Pb substituting for Ge in Heusler Co2FeGe (with 12.5% lead) was studied in WC, where its electronic DOS in a window of about ±0.4 eV centered on the Fermi energy equals 1.119 states/eV per atom, its spin polarisation near the Fermi level equals -64.82 %, its net μ_spin per cell equals 43.21 μB and its maximum spin magnetic moment on a single atom equals 2.809 μB.